First-principles data

crystal, space group, system, method, remark, result, measured
15R-ZnS, R3m, -, r2SCAN meta-GGA, -, ordinary index of refraction n_o (E ⊥ c) 2.317; n (E ∥ c) 2.336, "ZnS (hexagonal, P63mc): refractive index = 2.35 (at 633 nm, in the basal plane); ZnS (wurtzite, P63mc): refractive index = 2.301 (at 1000 nm, along c)"
GeP3, R-3m, -, r2SCAN meta-GGA, -, "resistivity temperature coefficient α at 300 K 0.38 % per K; 77 K resistivity 3.0 uOhm cm; 8 nm wire resistivity at 300 K along the best of three axes 25 uOhm cm; 300 K current-weighted mean free path of conduction electrons 12 nm; transport relaxation time τ_tr (Drude model, 300 K) 12 fs; κ_e (Wiedemann–Franz, 300 K) 35 W/mK", -
BaAg2MgV2O8, P-3, -, r2SCAN meta-GGA, -, pressure coefficient of the highest-frequency mode 3.0 cm-1/GPa; Gruneisen parameter of the highest phonon mode 0.32; lowest mode gamma of vibrations at 50 cm-1 or higher 0.32; K 91 GPa, -
CaCrB3O7, Cmme, -, r2SCAN+U and HSE06, -, optical dielectric constant 3.36; ionic permittivity 7.74; RI 1.83; birefringence δ 0.126; electronic zero-frequency reflectivity R(0) 0.086; electronic polarizability 11.0 Å³ per formula unit, -
Ho(OH)2Cl, P2_1/m, -, r2SCAN meta-GGA, -, hole polaron binding energy (Fröhlich model) 214 meV; Fröhlich polaron binding energy E_p (electron) 163 meV, -
Gd3MnGaS7, P63, at 600 K, r2SCAN meta-GGA, -, 50% thermal conductivity accumulation frequency 34 cm^-1; 90% thermal conductivity accumulation frequency 76 cm^-1, -
BaAgBiSe3, P2_1/m, -, r2SCAN and r2SCAN+rVV10, -, static dielectric constant κ 32, -
DyPd2Sn, Fm-3m, -, r2SCAN meta-GGA, -, phonon cutoff energy 19 meV, -
BaCaSn2O6, Pmn2_1, -, r2SCAN meta-GGA, -, static dielectric constant κ 17, -
In2GeS4, Pnma, -, r2SCAN meta-GGA, without LO-TO splitting, maximum zone-center phonon frequency (no LO-TO splitting) 342 cm^-1, -
Li3TaO4, P2/c, -, r2SCAN meta-GGA, -, max. phonon frequency 830 cm^-1; maximum ω_LO(Γ) 830 cm^-1; mean phonon frequency 377 cm^-1; Debye temperature from the mean phonon frequency 723 K; widest phononic band gap 22 cm^-1; zero-point energy (ZPE) 70.1 meV/atom, -
MgRu2O6, P4_2/mnm, -, r2SCAN meta-GGA, -, one-dimensional r.m.s. amplitude of vibration of magnesium atoms at 298 K 0.070 Å; one-dimensional r.m.s. amplitude of vibration of ruthenium atoms at 298 K 0.052 Å; one-dimensional r.m.s. amplitude of vibration of oxygen atoms at 298 K 0.072 Å, -